Computed values

RaSi (space group P212121); r²SCAN; formation energy: -0.3 eV/atom
PdAuBi3 (space group Pm); r2SCAN+rVV10; formation energy: -0.1 eV/atom
monoclinic PaO(OH)3·2H2O (space group Cm, #8), NM calculation; r2SCAN+rVV10; formation energy: -1.7 eV/atom
trigonal TlHg2Ca4KC16 (space group P3m1, #156); r2SCAN+rVV10; formation energy: -0.1 eV/atom
triclinic Sc22BaC17 (space group P-1, #2); r²SCAN; formation energy: -0.5 eV/atom
Cs4Mg3F10 (space group I4/mmm); r2SCAN+rVV10; formation energy: -3.5 eV/atom
rhombohedral TaTiAgSrO6 (space group R3, #146); r²SCAN; formation energy: -2.8 eV/atom
Zn2Si5O12 (space group P2); r²SCAN; formation energy: -2.7 eV/atom
monoclinic WCu3KS4 (space group P2, #3); r²SCAN; formation energy: -0.5 eV/atom
orthorhombic SnInNaO4 (space group Pmc21, #26); r²SCAN; formation energy: -1.9 eV/atom
rhombohedral Y2Cs2S3 (space group R-3m, #166); rev-vdW-DF2; formation energy: -1.7 eV/atom
tetragonal La2NS (space group I4/mcm, #140); r²SCAN; formation energy: -1.7 eV/atom
trigonal SrO (strontium oxide) (space group P-3m1, #164); r²SCAN; formation energy: -2.9 eV/atom [expt.: SrO (Fm-3m): formation enthalpy -138.64 kcal/mol]
orthorhombic TaCs6O4 (space group C2221, #20); r2SCAN+rVV10; formation energy: -1.7 eV/atom
orthorhombic GaNi2Ca (space group Pmma, #51); r²SCAN; formation energy: -0.4 eV/atom
trigonal Zr9O2N4 (space group P-3c1, #165); r²SCAN; formation energy: -1.8 eV/atom
rhombohedral YGeTe3 (space group R-3, #148); r²SCAN; formation energy: -0.9 eV/atom
hexagonal Hf2BN (space group P63/mmc, #194); r²SCAN; formation energy: -1.4 eV/atom
Cr8PaSn8As7O48 (space group Cmm2); r2SCAN+U; formation energy: -2.0 eV/atom
cubic Ca3B2N4 (space group Pm-3m, #221), NM calculation; r²SCAN; formation energy: -1.3 eV/atom [expt.: Ca3B2N4 (phase not stated): formation enthalpy -1062.1 kJ/mol (298 K, oxide melt solution calorimetry)]
tetragonal NiBaGeO (space group P4/nmm, #129); r2SCAN+rVV10; formation energy: -1.5 eV/atom
tetragonal Mo5Ti11N15 (space group P4mm, #99); r²SCAN; formation energy: -1.5 eV/atom
HfVP (space group Pnma); r²SCAN; formation energy: -1.2 eV/atom
CaHf7C4N4 (space group R3m); LDA; formation energy: -1.5 eV/atom
cubic Ir2Lu4N (space group Fd-3m, #227); r²SCAN; formation energy: -1.1 eV/atom
hexagonal Pd5La (space group P6/mmm, #191); GGA-PBEsol; formation energy: -0.6 eV/atom
YAl7Cr8Sb8O48 (space group Cmm2); r2SCAN+U; formation energy: -2.3 eV/atom
monoclinic InCd3AgTeSe4 (space group Cm, #8); r2SCAN+rVV10; formation energy: -0.6 eV/atom
orthorhombic MoRhO4 (space group Cmmm, #65); r2SCAN+U; formation energy: -1.6 eV/atom
HgGa2Se2 (space group R-3m); r2SCAN+rVV10; formation energy: -0.5 eV/atom
orthorhombic Mn11Ge8 (space group Pnma, #62); r²SCAN; formation energy: -0.2 eV/atom
tetragonal CdAs2 (cadmium diarsenide) (space group I4122, #98); HSE06+D3; formation energy: -0.1 eV/atom [expt.: formation enthalpy -4.2 kcal/mol, or -0.0607 eV/atom (298 K)]